Calculated properties

hydroxylated α-cristobalite SiO2(101) (single silanols, 4.9 OH/nm²), loss peak (mostly the bend of OH bonded to In and Si) in the infrared difference spectrum (after less before, reacting groups only, field normal to the surface, 20 cm-1 line width) of the step In-O-H* + HfCl4 → In-O-HfCl3* + HCl (earlier: InMe3 binds at O-H and loses Me as CH4, then H2O replaces the grafted group's Me with OH, releasing CH4 (twice)), cell covering 1.6 square nanometres / r2SCAN+rVV10 (remark: not checked against measurements; the product may have lower forms) / infrared intensity lost (per cell, as that of one line of the same height): 120 km/mol
OH-terminated α-Al2O3(0001) with 15.3 bridging OH nm⁻², loss peak (mostly the O-H stretch of hydrogen-bonded OH bonded to two Al) in the infrared difference spectrum (after less before, reacting groups only, field normal to the surface, 20 cm-1 line width) of the step O-SiMe3* + Al2Me6 → O-Al2Me5* + SiMe4 (earlier: SiMe3(NMe2) binds at O-H and loses NMe2 as HNMe2), cell covering 1.4 square nanometres / r2SCAN+rVV10 (remark: not checked against measurements; the product may have lower forms) / infrared intensity lost (per cell, as that of one line of the same height): 120 km/mol